DFT results

At the r²SCAN level, orthorhombic Hf2RhIr (No. 63) shows an unscreened plasma energy of the conduction electrons of 3.90 eV, a lowest principal unscreened plasma frequency of 2.10 eV, a lowest volume plasmon energy Ep of 13.80 eV, a solar absorptivity of the opaque material of 45 %, a luminous transmittance T_lum for a 10 nm thin film of 27 % and a spectral extent of optical hyperbolicity of 0.00 eV.
According to r²SCAN+rVV10, Cs2SnO2 (P212121) has an energy above hull (E_hull) of 0.0 meV per atom, a cohesive energy (E_coh) of 3.72 eV/atom, a density of 5.17 g/cm³ and a ΔEf with SOC of -1.578 eV/atom.
According to r²SCAN, orthorhombic Zr2PtCu (No. 38) has a Pugh's ratio B/G of 3.97, a longitudinal sound velocity of 4.50 km s⁻¹, a transverse speed of sound of 1.95 km s⁻¹, a mean acoustic wave velocity of 2.21 km s⁻¹, a Debye temperature TD of 249 K and a lower limit of lattice thermal conductivity of 0.67 W/(m K).
According to r²SCAN, tetragonal Y2NiRhB2N2 (No. 115) has an electric field gradient Vzz at Y of -6.47 ×10²¹ V/m², a η of the EFG at Y of 0.12, an electric field gradient Vzz at Ni of 5.08 ×10²¹ V/m², a η of the EFG at Ni of 0.00, a Ni quadrupolar coupling constant CQ (absolute value) of 19.9 MHz and a position of the highest-frequency peak in the nickel NQR spectrum of 9.94 MHz.
At the r²SCAN+U level, monoclinic NiSb(PO4)2 (No. 11) shows a theoretical energy gap of 0.3 eV.
According to r²SCAN+rVV10, monoclinic Y3Te2S (No. 12) has an unscreened plasma energy of the conduction electrons of 2.74 eV, a lowest principal unscreened plasma frequency of 1.58 eV, a lowest volume plasmon energy Ep of 16.44 eV, a localised surface plasmon Q factor (−ε1/ε2) for 633 nm light of 0.38, a solar absorptivity of the opaque material of 51 % and a luminous transmittance T_lum for a 10 nm thin film of 55 %.
According to r²SCAN, orthorhombic LaPt2Au10 (No. 69) has an average QTAIM atomic volume of La of 20.7 Å3, an average QTAIM atomic volume of Pt of 17.5 Å3 and an average QTAIM atomic volume of Au of 19.1 Å3.
According to r²SCAN, trigonal V3MoGa2C2 (No. 156) has an elastic stiffness constant C11 of 343 GPa, an elastic stiffness constant C12 of 84.4 GPa, an elastic stiffness constant C13 of 143 GPa, an elastic stiffness constant C33 of 318 GPa, an elastic stiffness constant C44 of 153 GPa and an elastic stiffness constant C14 of 0.4 GPa.
According to r²SCAN, monoclinic YPdF7 (No. 14) has a mh* (16° from a*) of 4.1 mₑ, a hole effective mass along [010] of 7.9 mₑ and a mh* (16° from c) of 11 mₑ.
According to r²SCAN, rhombohedral AgIn2SbO6 (No. 146) has an ab-plane effective electron mass of 0.20 mₑ and a c-axis electron effective mass of 0.23 mₑ.
According to r²SCAN, MgThN2 (Pnma) has a splitting of the top two valence bands of 0.00 eV.
At the r²SCAN shifted to the HSE06 gap level, rhombohedral Tl3F4 (No. 166) shows a refractive index in the long-wavelength limit of 1.80, an ε∞ of 3.23, an index of refraction at 589 nm of 1.85, a long-wavelength birefringence of 0.015, a Δn at 589 nm of 0.016 and an Abbe number (νd) of 19.